DFT results

| compound | symmetry | system | functional | remark | result |
|---|---|---|---|---|---|
| C14H10Al2Cl4O4 | P-1, #2 | - | HSE06+D3(BJ) | - | calculated minimum direct energy gap 4.228 eV |
| LaMnOTe2 | C2/m, #12 | - | PET-OMat-S (machine-learned potential) | without LO-TO splitting | highest-frequency Γ mode without LO–TO splitting 375 cm⁻¹ |
| RbTaP2O8 | C2/m, #12 | - | AM05 | - | ΔEf -2.5 eV/atom |
| CrNi3Se2S2 | Cmm2, #35 | - | MS1 | doubtful: it includes the strain energy of another functional's geometry | ΔEf -0.3 eV/atom |
| YbCu2 | Fd-3m, #227 | - | PBEsol | - | wavenumber of the lowest-lying optical phonon at the Brillouin zone centre (negative if imaginary) 74.85 cm⁻¹ |
| CdMnAu2 | Fm-3m, #225 | - | r²SCAN | - | ΔEf -0.3 eV/atom |
| Ni5Cu7 | P3m1 | +1.2% biaxial strain in the (0001) plane | vdW-DF2 | - | calculated band gap Eg 0.0 eV |
| ordered In0.8Ga0.2N | I-4, #82 | ε_biax = +1.2% in the (001) plane | SOGGA11 | - | average volume per atom 15 Å3/atom |